Simulation summary

Mg3Ir2RhAl3 (P-62m) by r2SCAN+SOC -> volume 15.4 Å³ per atom
MgCdHg2Se4 (Pm) by PET-MAD-S 1.6 (machine-learned potential) -> lowest optical phonon at the zone centre (negative if imaginary) 20.69 cm⁻¹
ScBi3Se4Te2 (Cm) by r2SCAN+D3(BJ) -> lowest optical phonon at the zone centre (negative if imaginary) 37.00 cm⁻¹
Hf2Ge (I4/mcm), -2% biaxial strain in the (001) plane by r²SCAN -> lattice constant a 6.475 Å, lattice constant c 5.334 Å, density 12.76 g/cm³, mean distance to the nearest neighbour 2.747 Å, shortest distance from Hf to its first shell of neighbours 2.787 Å, longest distance from Hf to its first shell of neighbours 3.462 Å [lab value: unstrained Hf2Ge (CuAl2 type, I4/mcm): a = 6.58, c = 5.37 Å]
Lu2PtPd (Fm-3m) by HSE06 -> calculated band gap 0.00 eV
chalcopyrite cadmium tin phosphide by DD-RSH-CAM -> calculated band gap 1.12 eV [lab value: band gap 1.16 eV (chalcopyrite)]
Hf2VCN2 (Cm) by r²SCAN -> volume 11.2 Å³ per atom
AgCuMgSnTe4 (I-4), under uniaxial strain of +1% in the [001] direction by GW (G0W0 from HSE06) -> calculated smallest direct gap 0.877 eV
Y2MnFe3Al4C2 (Fmmm) by rMS-RPBEl -> density of states within about 0.4 eV of the Fermi level 0.542 states/eV per atom
InBSb2 (P-4m2), under uniaxial strain of -2% in the [100] direction by TM -> volume 24.9 Å³ per atom
ScHf3C2S2 (P3m1) by r²SCAN -> lattice constant a 3.390 Å, lattice constant c 12.03 Å, density 9.274 g/cm³, mean distance to the nearest neighbour 2.383 Å
Mg3Cd2ZnSe6 (P-4m2) by PBEsol -> hole mass (harmonic mean over directions) 0.344 m_e, shear modulus (Hill average) 16.41 GPa, Young's modulus (Hill average) 44.48 GPa, elastic constant C11 79.07 GPa, elastic constant C12 30.22 GPa
BeZnCd4Te6 (Cm) by r²SCAN -> formation energy -0.54 eV per atom
Al3PAs2 (P3m1) by r2SCAN-L -> hole mass (harmonic mean over directions) 0.316 m_e
Ti3Co2Cu3 (P-62m) by PET-OMat-S (machine-learned potential) -> formation energy -0.21 eV per atom
zinc diphosphide (P63/mmc), in the unit cell of HgP2 by MACE-MPA-0 (machine-learned potential) (remark: doubtful: it relaxed to a cell whose proportions differ from the given one's by over 8%) -> lowest optical phonon at the zone centre (negative if imaginary) -88.86 cm⁻¹
Li3H3I2ClBr3 (Cm) by r²SCAN (remark: without LO-TO splitting) -> highest zone-center phonon frequency 2746 cm⁻¹
CuAgB2O4 (C2) by HSE06+BSE -> binding energy of the lowest direct exciton 1.050 eV, energy of the lowest bright exciton 2.495 eV
Pt2AgAu (P2/m), -1% biaxial strain in the (001) plane by PET-MAD-S 1.6 (machine-learned potential) -> energy relative to the unstrained cell 3.318 meV/atom, mean in-plane stress, positive in tension -3.473 GPa
Y3PdIn2 (P-3m1) by HSE06 -> volume 25.1 Å³ per atom
K2Na2SSe (P4mm) by AFQMC -> cohesive energy 2.881 eV/atom
Ca2Pd3Si (R-3m), +2% biaxial strain in the (11-20) plane, other dimensions held by PBEsol (remark: without LO-TO splitting) -> highest zone-center phonon frequency 250 cm⁻¹
double perovskite NaLa2TaO6, [010], [100] shear strain component = +1.5% by HSE06 -> mean distance to the nearest neighbour 2.096 Å, shortest distance from Na to its first shell of neighbours 2.309 Å, longest distance from Na to its first shell of neighbours 2.412 Å
Ba2CaAl (P4/mmm), in the unit cell of Sr2CaAl by PBEsol -> resistivity times mean free path, ρλ (along c) 69.04 10⁻¹⁶ Ω m²